First-principles data

r2SCAN gives substitutional Ag on the Ni site at the Σ3 (112)[1-10] symmetric tilt grain boundary of CsCl-type NiAl (A = 0.80 nm² per solute) (remark: not checked against measurements) a segregation energy from a substitutional site in bulk NiAl (negative if bound) (most stable site) of -0.35 eV.